CaSnGeO5 (space group C2/c, no. 15) / HSE06 / calculated bandgap: 4.52 eV
CsAmI3 (space group Cmcm, no. 63) / HSE06 / calculated bandgap: 2.07 eV